First-principles data

PBEsol gives a neutral vanadium-on-iron antisite defect in VCrFeSi (F-43m) (32-atom host supercell) a DOS near EF (about ±0.4 eV) of 0.904 states/eV per atom, a spin polarization near EF of -14.08 % and a maximum local spin moment of 0.325 Bohr magnetons.
HSE06 gives S substituting for O (site 1 of 2) in Y3ScO6 (R-3) (4.17% S) a unit-cell parameter a of 9.534 Å, a unit-cell parameter c of 10.96 Å, a doped-site bond distance d_avg, averaged over the 4 nearest neighbours of 2.537 Å and a lattice volume change on a per-atom basis of 2.468 %.
r2SCAN predicts that AgCuF3(100) surface (Pnma) (11.1 Å thick) has a maximum local spin moment of 0.779 Bohr magnetons.
optB88-vdW gives germanium incorporated on the aluminum sublattice in CoAl2S4 (I4_1/amd) (sublattice concentration 1/8) (remark: not the ground state; doubtful: it includes the strain energy of another functional's geometry) a ΔE_sub of 2.46 eV.
BEEF-vdW predicts that Ta2Co3Au2 (R-3m) has a formation energy of -0.06 eV atom⁻¹.
AM05 predicts that a neutral vacant zirconium site (4-fold site) in LaZr2NbO8 (C2) (24-atom host supercell) has a total spin magnetic moment of the cell of 4 Bohr magnetons and a maximum local spin moment of 0.645 Bohr magnetons.
HSE12 gives a (11-20)-cut slab of Ga4N3P (about 8 Å thick, orientation given in the ordered crystal's axes, with arsenic in place of the outermost phosphorus) an EA of 3.79 eV.
r2SCAN gives ScInGaCrO6 (R3) a net magnetization of 0.30 μB/atom.
HISS gives a two-dimensional crystal of In8TeS2Se5 (Pm) (2 layers thick) (remark: doubtful) a valence band maximum below the vacuum level of 6.27 eV.
HISS predicts that Hf2PdNi3Al2 (P-4m2) has a DOS near EF (about ±0.4 eV) of 0.443 states/eV per atom.
vdW-DF gives IrCo2Ga(110) surface (F-43m) (8.2 Å thick) a DOS near EF (about ±0.2 eV) of 1.276 states/eV per atom, a spin polarization near EF of -64.86 % and a maximum local spin moment of 1.846 Bohr magnetons.
r2SCAN predicts that Ca3Pt4Ga4 (I-42m) has a unit-cell parameter a of 7.699 Å and a unit-cell parameter c of 7.699 Å.
LDA predicts that NaAgF2 (C2/m) (remark: doubtful) has a hole effective mass (harmonic mean over directions) of 1.488 m_e.
rVV10 gives a sheet of SnPt3S8 (P2/m) (1 layer) a valence band maximum below the vacuum level of 6.31 eV.
EV93 predicts that a neutral vacant cobalt site (site 2 of 6) in TiTaW2Co12 (Amm2) (32-atom host supercell) has a DOS near EF (about ±0.4 eV) of 0.981 states/eV per atom.
r2SCAN+rVV10 gives lead incorporated on the tin sublattice (next to 4 Ge) in Sn2Ge9Si (Cm) (sublattice concentration 1/4) a ΔE_sub of 0.65 eV.
HSE06 predicts that Ba2SrIn (P4/mmm) has an elastic stiffness coefficient c33 of 16.68 GPa, an elastic stiffness coefficient c44 of 11.50 GPa and a Poisson's ratio (Voigt–Reuss–Hill average) of 0.225.
MACE-MPA-0+D3(BJ) (machine-learned potential) gives LuHOSe (P21/m) a mean atomic volume of 15.3 Å^3/atom.
HSE06 predicts that oxygen incorporated on the nitrogen sublattice (next to 4 Al and 2 In) in Sc2InAl3N6 (Pmm2) (sublattice concentration 1/24) (remark: doubtful: it includes the strain energy of another functional's geometry) has a ΔE_sub of -2.01 eV.
r2SCAN gives a neutral vacant tantalum site in tantalum pentoxide (Cmmm) (28-atom host supercell) a mean radial shift ⟨Δr⟩ of the defect's first neighbours (negative if inward) of -0.082 Å and a greatest distance moved by any host atom of 1.286 Å.
TM predicts that Cu2MoBr6 (R-3) has a DOS near EF (about ±0.2 eV) of 0.534 states/eV per atom, a spin polarization near EF of 97.88 % and a maximum local spin moment of 1.936 Bohr magnetons.
r2SCAN predicts that yttrium incorporated on the titanium sublattice in TiRh3 (Pm-3m) (x_Y = 12.5%) has a DOS near EF (about ±0.4 eV) of 0.854 states/eV per atom.
r2SCAN+D3(BJ) predicts that a sheet of USb2O6 (C2/m) (1 layer) (remark: doubtful) has a CBM effective mass of 7.00 m_e.
r2SCAN predicts that a neutral magnesium-on-aluminum antisite defect (4-fold site) in SrMgAl3 (I-4m2) (supercell size: 45 atoms, reference: pure elements) has a ΔEf of 0.40 eV.
BEEF-vdW gives V9Se8 (P1) (remark: doubtful: it includes the strain energy of another functional's geometry) a formation energy of -0.60 eV atom⁻¹.
HISS predicts that a two-dimensional crystal of TeSe2 (C2) (3 layers thick) has a calculated band-gap energy of 2.24 eV.
TM predicts that the (11-20) surface of BaZnAl2 (R-3m) (8.6 Å film) has a DOS near EF (about ±0.2 eV) of 0.648 states/eV per atom.
r2SCAN predicts that Co14Al23Ge (P1) has a unit-cell parameter a of 7.399 Å, a cell parameter along the b axis of 8.243 Å and a unit-cell parameter c of 8.659 Å.
LDA gives BaSrSnBiO6 (F-43m) a DOS near EF (about ±0.4 eV) of 0.107 states/eV per atom.
r2SCAN gives a (100)-cut slab of Sc4FeCo3 (approximately 9 Å thick, {110} in cubic notation, with iridium replacing the outermost cobalt) (remark: doubtful) a work function of 4.22 eV.
LDA gives ScNiP(100) surface (Pnma) (12.5 Å thick) a work function of 4.50 eV.
SCAN predicts that CsH2N(010) surface (P2_1/m) (10.4 Å thick) (remark: doubtful: it includes the strain energy of another functional's geometry) has a specific surface energy of 0.18 J/m².